Calculated properties

Formula, Space group, Case, Method, Work function [eV]
tetragonal ZrVC₂, P4/mmm, "(110) slab, 4.4 Å thin film", PBEsol, 3.28
trigonal Zr₂TiN₃, P3̄m1, "(101̄0) slab, 5.5 Å thin film", PBE, 3.62